Q: What does HSE06 give for TiPtPd2 [P4/mmm]?
A: The formation energy is -0.87 eV atom⁻¹.

Task: estimate the HSE06 result for CaPd2PSb [I4mm].
Answer: calculated band gap 0.00 eV